compound & space group & system & theory & workfunction [eV] \\
\hline
SrMg2Y & P4/mmm & (1 1 0) slab, thickness t = 13.9 Å & DFT (LDA) & 3.34 \\